{"compound": "α-cristobalite SiO2(101) with single silanols (one OH per surface Si) at 4.9 per nm²", "system": "reaction O-Mn(iPr-amd)* + H2O + H2O → O-Mn(OH)* + HiPr-amd + H2O (co-reactant's ligand exchange; following O-H* + Mn(iPr-amd)2 → O-Mn(iPr-amd)* + HiPr-amd; the grafted Mn is bonded to one O and one OH of the surface; iPr-amd = N,N'-diisopropylacetamidinato), 1.63 nm² supercell", "method": "r2SCAN+rVV10", "remark": "this method missed its lab check on barriers; a barrierless path may exist; a lower path may exist", "activation barrier (from the adsorbed state) [eV]": 0.56, "transition-state energy (relative to the separated reactants) [eV]": -0.83, "reverse barrier (from the adsorbed products) [eV]": 0.66, "overall barrier (largest rise from any state to a later one, desorption included) [eV]": 2.17}